Task: estimate the HSE06 result for Cs₄PdPtTe₄ (C2/m).
Answer: energy of mixing from Cs2PdTe2 and Cs2PtTe2 in the Immm structure 1.974 meV/atom